Q: What does rVV10 give for S$_8$V$_3$W (#187)?
A: The density of electronic states g(E) within roughly 0.4 eV on either side of the Fermi level is 0.349 states/eV per atom, the spin polarisation in the vicinity of the Fermi level is -36.23 %, the G$_{VRH}$ is 29.35 GPa, the Young's modulus E in the Hill approximation is 74.37 GPa, the elastic stiffness coefficient c$_{11}$ is 182.9 GPa and the elastic stiffness coefficient c$_{12}$ is 52.47 GPa.

Task: estimate the CHGNet 0.3.0+D3(BJ) (machine-learned potential) result for In6As5N (P31m) (-1% biaxial strain in the (10-10) plane) (remark: without LO-TO splitting).
Answer: ω$_{max}$(Γ) 364 cm^-1

Task: estimate the PET-MAD-S 1.6+D3(BJ) (machine-learned potential) result for BInN$_2$ (#122) (remark: without LO-TO splitting).
Answer: ω$_{max}$(Γ) 871 cm^-1

Task: estimate the hybrid DFT (HSE06) result for Mg$_2$NiSc$_2$ (#139) (under biaxial strain of -2% in the (001) plane) (remark: without LO-TO splitting).
Answer: ω$_{max}$(Γ) 275 cm^-1

Q: What does revM11 give for cesium selenide (#225)?
A: The calculated E$_g$ (direct) is 6.301 eV.

Task: estimate the non-SCC DFTB (tight binding) result for w-boron nitride (-1.5% [11$\bar{2}$0] uniaxial strain).
Answer: E$_{strain}$ 3.172 meV atom⁻¹ and uniaxial stress (+ tensile, − compressive) -10.92 GPa

Task: estimate the DFT (r2SCAN) result for Pt$_3$W (#194).
Answer: ρ$_{ph}$(300 K) in the ab plane 17.89 μΩ-cm, 300 K lattice-scattering resistivity along c 57.35 μΩ-cm, electron-phonon mass enhancement parameter λ 0.347 and electronic MFP λ$_e$ (T = 300 K) 7.073 nm

Task: estimate the PET-OMat-S (machine-learned potential) result for delta-Al$_3$Pd$_2$ ((11$\bar{2}$0) in-plane biaxial strain of +2%, no out-of-plane cell relaxation).
Answer: softest optical mode frequency at q = 0 (negative if unstable) 123.0 cm^-1

Q: What does DFT (PBEsol) give for Au$_2$NiSc$_3$ (#123) (remark: doubtful)?
A: The Drude plasma energy ħω_p along the c axis is 4.666 eV.

Task: estimate the DFT (r2SCAN) result for CNNb$_4$P$_2$ (#164).
Answer: ρ$_{ph}$(300 K) in the ab plane 53.26 μΩ-cm, 300 K lattice-scattering resistivity along c 57.70 μΩ-cm, electron-phonon mass enhancement parameter λ 1.257 and electronic MFP λ$_e$ (T = 300 K) 2.532 nm

Task: estimate the PET-MAD-S 1.6 (machine-learned potential) result for Ba$_3$Pb$_2$S$_6$Sn (#5).
Answer: maximum phonon frequency at Γ (simulation cell) 242.0 cm^-1 and Ba$_5$SnS$_6$–Pb$_5$SnS$_6$ mixing energy (C2/m endmembers as reference) 0.072 meV atom⁻¹

Task: estimate the hybrid DFT (HSE06) result for LaPdSi (#187) (-2.4% [1$\bar{1}$00] uniaxial strain).
Answer: density of electronic states g(E) within roughly 0.2 eV on either side of the Fermi level 0.504 states/eV per atom, average band velocity magnitude at E$_F$ 5.560 10⁵ m/s, E$_{strain}$ 3.447 meV atom⁻¹ and uniaxial stress (+ tensile, − compressive) -1.804 GPa

Q: What does DFT-LDA give for GaRe (#198)?
A: The E$_{form}$ is 0.15 eV atom⁻¹.

Q: What does LDA+SOC give for GaMnRh$_2$ (#225) (ε = +1.5% along [001], all other strain components zero)?
A: The calculated VBM–CBM gap is 0.00 eV.

Task: estimate the LDA+SOC result for Fe$_2$NiRe (#123) (at 2.5 GPa).
Answer: density of electronic states g(E) within roughly 0.2 eV on either side of the Fermi level 1.236 states/eV per atom, highest spin magnetic moment among all atomic sites 0.875 μ_B and largest orbital moment magnitude on any atom 0.051 μ_B

Q: What does PET-MAD-S 1.6 (machine-learned potential) give for AlCdInSc (#47)?
A: The softest optical mode frequency at q = 0 (negative if unstable) is 85.84 cm^-1.